{"formula": "AlNaRbCsH₆", "sg": "F-43m, cubic", "xc": "DFT-HSE06", "remark": "doubtful: it includes the strain energy of another functional's geometry", "energy of mixing from Rb2NaAlH6 and Cs2NaAlH6 in the Fm-3m structure [meV/atom]": 3.455}